Compound & Space group & Functional & Result \\
\hline
SrSn2Bi & P4/mmm & r2SCAN+rVV10 & average volume of strontium atoms by Bader partitioning 19.1 Å³; average volume of tin atoms by Bader partitioning 31.6 Å³; average volume of bismuth atoms by Bader partitioning 35.1 Å³ \\
indium antimonide (In₃Sb) & #47 & r2SCAN+rVV10 & average volume of indium atoms by Bader partitioning 25.4 Å³; average volume of antimony atoms by Bader partitioning 30.2 Å³ \\
intermetallic KNi₂In₉ & #191 & r²SCAN & average volume of potassium atoms by Bader partitioning 23.2 Å³; average volume of nickel atoms by Bader partitioning 15.7 Å³; average volume of indium atoms by Bader partitioning 25.8 Å³ \\
Hf3Zr3TiN8 & R-3m & r²SCAN & average volume of hafnium atoms by Bader partitioning 10.8 Å³; average volume of zirconium atoms by Bader partitioning 11.3 Å³; average volume of titanium atoms by Bader partitioning 7.4 Å³; average volume of nitrogen atoms by Bader partitioning 13.4 Å³ \\
silver zirconium fluoride (Ag₆ZrF₁₂) & #148 & r²SCAN & average volume of silver atoms by Bader partitioning 18.4 Å³; average volume of zirconium atoms by Bader partitioning 9.8 Å³; average volume of fluorine atoms by Bader partitioning 14.2 Å³ \\
intermetallic Zr₃Ir₂Sn₃ & #189 & r²SCAN & average volume of zirconium atoms by Bader partitioning 14.0 Å³; average volume of iridium atoms by Bader partitioning 23.6 Å³; average volume of tin atoms by Bader partitioning 24.2 Å³ \\
RbTl2YI6 & R3 & r2SCAN+rVV10 & average volume of rubidium atoms by Bader partitioning 29.5 Å³; average volume of thallium atoms by Bader partitioning 34.6 Å³; average volume of yttrium atoms by Bader partitioning 16.1 Å³; average volume of iodine atoms by Bader partitioning 54.5 Å³ \\
Ce2U3O10 & P-1 & r2SCAN+U & average volume of cerium atoms by Bader partitioning 15.7 Å³; average volume of uranium atoms by Bader partitioning 15.7 Å³; average volume of oxygen atoms by Bader partitioning 12.6 Å³ \\
intermetallic Sc₆CoRu & #139 & r²SCAN & average volume of scandium atoms by Bader partitioning 18.2 Å³; average volume of cobalt atoms by Bader partitioning 25.3 Å³; average volume of ruthenium atoms by Bader partitioning 31.6 Å³ \\
barium gallium oxide (Ba₃GaO) & #62 & r2SCAN+rVV10 & average volume of barium atoms by Bader partitioning 30.1 Å³; average volume of gallium atoms by Bader partitioning 48.7 Å³; average volume of oxygen atoms by Bader partitioning 16.3 Å³ \\
FeP3O9 & P-1 & r2SCAN+U & average volume of iron atoms by Bader partitioning 7.6 Å³; average volume of phosphorus atoms by Bader partitioning 2.9 Å³; average volume of oxygen atoms by Bader partitioning 15.5 Å³ \\
HfNb5C6 & C2/m & r²SCAN & average volume of hafnium atoms by Bader partitioning 10.5 Å³; average volume of niobium atoms by Bader partitioning 10.9 Å³; average volume of carbon atoms by Bader partitioning 12.0 Å³ \\
Rb₃Mn₂GeBr₉ & #164 & r2SCAN+U+rVV10 & average volume of rubidium atoms by Bader partitioning 30.2 Å³; average volume of manganese atoms by Bader partitioning 11.9 Å³; average volume of germanium atoms by Bader partitioning 16.4 Å³; average volume of bromine atoms by Bader partitioning 37.3 Å³ \\
iron tin antimonide (Fe₂SnSb₂) & #15 & r²SCAN & average volume of iron atoms by Bader partitioning 13.6 Å³; average volume of tin atoms by Bader partitioning 24.4 Å³; average volume of antimony atoms by Bader partitioning 26.7 Å³ \\
Y4Ir3Ga16 & P4/mmm & r²SCAN & average volume of yttrium atoms by Bader partitioning 15.4 Å³; average volume of iridium atoms by Bader partitioning 23.1 Å³; average volume of gallium atoms by Bader partitioning 17.8 Å³ \\
YMg4Ag2 & Cmmm & r²SCAN & average volume of yttrium atoms by Bader partitioning 18.9 Å³; average volume of magnesium atoms by Bader partitioning 13.6 Å³; average volume of silver atoms by Bader partitioning 41.3 Å³ \\